Simulation summary

formula	symmetry	system	functional	remark	calculated band gap [eV]
monoclinic BaN<sub>3</sub>Cl(010) surface	#11	film thickness 6.7 Å	HISS	-	5.8
LaRu2GeN	Cmcm	(100) surface, 7.9 Å film	hybrid DFT (HSE06)	-	0.0
Ti2CrCN2	Immm	(001) surface, 13.3 Å film	hybrid DFT (HSE06)	-	0.0
triclinic BeMgSi<sub>2</sub>As<sub>3</sub>P	#1	-	HSE03	-	1.6
tetragonal NbTl<sub>2</sub>CsTe<sub>4</sub>	#121	-	HLE16	-	1.7
CsSnSb	P63mc	(11-20) surface, 4.5 Å film	WC	-	0.9
hexagonal RbMnBr<sub>3</sub> (rubidium manganese tribromide)	#194	-	DFT (r2SCAN)	not the ground state	2.2
tetragonal Cu<sub>8</sub>Pd	#139	-	hybrid DFT (HSE06)	-	0.0
orthorhombic In<sub>3</sub>AlBa<sub>6</sub>O<sub>12</sub>	#38	-	DFT (r2SCAN)	-	1.3
cubic InAu<sub>2</sub>Dy	#225	-	HISS	-	0.0
Sb6Se6TeS2	Cm	-	rev-vdW-DF2	doubtful: the gap is so narrow that the bands may be crossed or inverted	0.0
hexagonal Sn<sub>2</sub>Ni<sub>4</sub>YLa(11-20) surface	#187	film thickness 4.3 Å	hybrid DFT (HSE06)	-	0.0
FeP<sub>4</sub> (iron tetraphosphide)	-	(110)-oriented film, around 9 angstroms thick, outermost phosphorus swapped out for antimony	hybrid DFT (HSE06)	-	1.3
tetragonal Ca<sub>2</sub>Cs<sub>2</sub>AsSb	#99	-	r2SCAN0	-	3.1
orthorhombic HgAgSCl	#51	-	GW (G0W0 from r2SCAN)	doubtful: the step to a band edge, which was taken from another method's bands, may not hold here	2.6
Pd<sub>2</sub>Pt<sub>3</sub>	-	(110)-oriented film, around 8 Å thick, {100} surface in the parent cubic setting, substitutional Cu on the outermost Pd sites	hybrid DFT (HSE06)	-	0.0